r2SCAN meta-GGA run on Mg3Pt3Ge2Bi in I-4m2 finished: magnetization M = 0.00 μB per atom
r2SCAN meta-GGA run on intermetallic K2Hg7 in P-3m1, No. 164 finished: magnetization M = 0.00 μB per atom
r2SCAN+rVV10 run on scheelite-type lead(II) tungstate in I41/a, No. 88 finished: magnetization M = 0.00 μB per atom
rev-vdW-DF2 run on MoAsTe2 in P-3m1, No. 164 finished: magnetization M = 0.00 μB per atom
HSE06 hybrid DFT run on bismuth mercury beryllium fluoride (BiHg2BeF7) in P1, No. 1 finished: magnetization M = 0.00 μB per atom
r2SCAN+rVV10 run on potassium zinc titanium selenide (K2ZnTiSe4) in C222, No. 21 finished: magnetization M = 0.00 μB per atom
r2SCAN+rVV10 run on mercury iodide (Hg3I) in Fdd2, No. 43 finished: magnetization M = 0.00 μB per atom
r2SCAN meta-GGA run on dilithium peroxide in C2/c, No. 15 finished: magnetization M = 0.00 μB per atom
r2SCAN meta-GGA run on Tl2Ba2CuO6 in I4/mmm finished: magnetization M = 0.00 μB per atom
r2SCAN meta-GGA run on CsRbAu in C2/m finished: magnetization M = 0.00 μB per atom
r2SCAN meta-GGA run on RbSb2F11 in P-1, No. 2 finished: magnetization M = 0.00 μB per atom
r2SCAN meta-GGA run on stetindite (cerium(IV) orthosilicate) finished: magnetization M = 0.00 μB per atom